Calculated properties

crystal	case	functional	remark	result
amorphous SiO2 bearing 4.1 OH groups per square nanometer	C atom (in C2H5S; bonded to 3 H and C) of the adsorbed product of the step OH* + EtSH → SEt* + H2O, 0.69 nm⁻² coverage	r2SCAN ΔSCF on r2SCAN+rVV10 geometries	its lab check passed, but had no case like this; one small patch, and a learned potential made the glass; the surface is metastable, as it has a lower form; the product may have lower forms	core-level C 1s binding energy (from the vacuum level of the adsorbate-free surface, calibrated to one measured line) 290.40 eV
InGaZnO4 in a low-density amorphous state at 4.75 g/cm³	Ga atom (bonded to 4 O; 3.26 Å from the defect) at interstitial H (charge +1; as a hydroxyl; nearest metals Zn at 2.4 Å, In at 2.5 Å, Zn at 2.6 Å, Ga at 3.3 Å and Ga at 3.7 Å)	DFT-r2SCAN	such values missed their lab check; a learned potential made the glass	quadrupole coupling C_Q of ⁷¹Ga 21.7 MHz; field-gradient asymmetry η 0.53